{"formula": "a-InGaZnO4 cooled at a rate of 3 × 10¹² K/s", "case": "O atom (bonded to 1 In, 1 Ga and 2 Zn; 2.89 Å from the defect) at an O vacancy holding one H (charge -1; as H on metal; the missing O was bonded to 1 Ga and 2 Zn; nearest metals Ga at 1.8 Å, Zn at 2.0 Å, Zn at 2.7 Å, Ga at 3.0 Å and Ga at 3.3 Å)", "xc": "r2SCAN meta-GGA", "remark": "such values missed their lab check; a learned potential made the glass; metals trap two of the electrons, and in HSE06 such forms are almost never as stable as charge +1; includes a lasting rearrangement of the glass", "quadrupole coupling C_Q of ¹⁷O [MHz]": -2.30, "field-gradient asymmetry η": 0.41}
{"formula": "amorphous In-Zn oxide (In:Zn = 1:3)", "case": "O atom (bonded to 4 Zn at 1.89 to 1.96 Å), defect-free, quenched sample 4", "xc": "r2SCAN meta-GGA", "remark": "such values missed their lab check; a learned potential made the glass", "quadrupole coupling C_Q of ¹⁷O [MHz]": -0.75, "field-gradient asymmetry η": 0.76}